Simulation summary

At the MACE-MPA-0 (machine-learned potential) level, Al<sub>3</sub>RuTa<sub>2</sub> (space group P6<sub>3</sub>/mmc) shows an arithmetic mean of the Voigt and Reuss shear moduli of 82.96 GPa, a polycrystalline Young's modulus (Hill) of 216.0 GPa, an elastic stiffness c11 of 278.9 GPa, an elastic stiffness c12 of 132.6 GPa, an elastic stiffness c13 of 129.9 GPa and an elastic stiffness c33 of 293.4 GPa. According to rMS-RPBEl, titanium digermanide (space group I4/mmm) has a N(E) within ~0.2 eV of E<sub>F</sub> of 0.919 states/eV per atom and a mean carrier speed at the Fermi energy of 4.322 10⁵ m/s.